Computed values

With r2SCAN, we obtain for the recoil ejection of OH from the surface of hydroxylated α-Al2O3(0001), with 5.1 terminal OH and 5.1 bridging OH per nm² (outward momentum normal to the surface imparted to the entire OH moiety, attached via 1 O–Al bond with its O lying 0.61 Å beneath the topmost atom, 1.37 nm² simulation cell, 0 K) an O–Al bond length to the surface before the recoil of 1.70 Å, a r(O–H) within the group, before the kick of 0.96 Å, a pre-recoil total Bader charge of the fragment of -0.82 e, a QTAIM charge of the kicked O atom prior to the kick of -1.45 e and a pre-recoil average Bader net charge of the aluminum atoms bonded to it of 2.47 e.